crystal, space group, theory, remark, heat of formation [eV/atom]
monoclinic ScCuSnS₃, "P2₁/m, no. 11", SG4, -, -1.01
tetragonal W₃TiSi₈, "P4/mmm, no. 123", DFT-PBEsol, -, -0.48
rhombohedral Ba₂NI, "R3̄m, no. 166", PET-OMAD-S (machine-learned potential), -, -1.15
La2C2N4ClF, Pm, SCAN+rVV10, -, -1.73
tetragonal MgPt₂Ga, "I4/mmm, no. 139", MS2, doubtful: it includes the strain energy of another functional's geometry, -0.76
IrGe2, Pnnm, DFT (LDA), -, -0.27
monoclinic Cu₂Al₂SeSTe₂, "C2, no. 5", SCAN, doubtful: it includes the strain energy of another functional's geometry, -0.57
orthorhombic Fr₂LuAgI₃Br₃, "Fmm2, no. 42", AM05, doubtful: it includes the strain energy of another functional's geometry, -1.39
orthorhombic HfSn₂GeO₈, "Imm2, no. 44", DFT-PBEsol, -, -2.13
orthorhombic AgPSnS₄, "Imma, no. 74", DFT-PBEsol, -, -0.20
LaZrNbO6, P312, DFT-PBEsol, -, -3.24
orthorhombic CuZn₂Al, "Pmm2, no. 25", DFT-r2SCAN, -, -0.05
rhombohedral Ca₂SCl₂, "R3̄m, no. 166", rev-vdW-DF2, -, -2.50
tetragonal GaAl₄As₄Sb, "I4̄m2, no. 119", DFT (LDA), -, -0.37
tetragonal CoPb₂, "I4/mcm, no. 140", optB88-vdW, -, 0.28
orthorhombic Y₂Ni₂Si, "Immm, no. 71", r²SCAN+rVV10, doubtful: it includes the strain energy of another functional's geometry, -0.67